{"formula": "LiGdOSe", "sg": "P4/nmm, No. 129", "xc": "HSE06", "calculated minimum direct band gap [eV]": 3.56}
{"formula": "BaSrDyNbO6", "sg": "P-1, No. 2", "xc": "HSE06", "remark": "4f levels left out", "calculated minimum direct band gap [eV]": 4.74}